Ca3Ir3Zn (Cmcm), (001) surface, ending in CaIr over Ca / DFT-r2SCAN / workfunction: 3.05 eV
LaPd2Si2 (I4/mmm), (101) surface, ending in La over Pd / DFT-r2SCAN / workfunction: 1.99 eV
Ti4Cr3Mn5 (Amm2), (100) surface, ending in Ti over Cr, Ti and CrMn2 / DFT-r2SCAN / workfunction: 4.01 eV
ScPtIn (P-62m), (11-20) surface, ending in 2 Sc over In / DFT-r2SCAN / workfunction: 3.78 eV